Simulation summary

compound & system & theory & remark & result \\
\hline
amorphous 10:1:1 indium-gallium-zinc oxide & 6 Ga atoms, defect-free, melt-quenched sample 1 & r²SCAN & not checked against measurements; a learned potential made the glass & mean initial-state Ga 1s binding-energy shift (of the 5 bonded to 4 O, relative to the mean of all) 0.00 eV \\
tetragonal germanium oxide & P-on-Ge substitution (P$_{Ge}$), defects of charge +1 at 1 × 10²⁰ cm⁻³, no scattering by free electrons or holes & r²SCAN + T-matrix and Boltzmann transport & this method missed its lab check on dopants that give free carriers & mean phonon-defect scattering rate from the mass change alone (1.5 THz) 0.049 ns⁻¹; mean phonon-defect scattering rate from the mass change alone (2 THz) 0.15 ns⁻¹; mean phonon-defect scattering rate from the mass change alone (3 THz) 0.80 ns⁻¹; mean phonon-defect scattering rate from the mass change alone (4 THz) 3.2 ns⁻¹; mean phonon-defect scattering rate from the mass change alone (6 THz) 25 ns⁻¹; mean phonon-defect scattering rate from the mass change alone (8 THz) 48 ns⁻¹ \\
clean tungsten (110) surface & reaction MoCl5 → MoCl4* + Cl* at a full inhibitor layer of diethyl sulfide (bound by Et2S → C2H5S* + C2H5*; 2.7 per nm²), A = 1.48 nm² per cell & rev-vdW-DF2//r²SCAN+rVV10 & not checked against measurements; from a constrained structure, not a true saddle; the inhibitors move aside, over an unknown barrier & transition-state energy (relative to the separated reactants) -2.78 eV; activation barrier (from the adsorbed state) 0.72 eV; shift of the transition-state energy by the inhibitor (inhibited less uninhibited surface, each at its best site) 3.36 eV \\
CHCCCH* decomposition to 2 CHC* over Si-terminated IrSi(011) in the b < a < c axis convention & - & RPBE//rev-vdW-DF2 & the barrier may be too low, as DFT didn't follow the whole path & activation barrier from the adsorbed reactant 1.69 eV; energy of the transition state relative to the gas-phase reactant -0.31 eV \\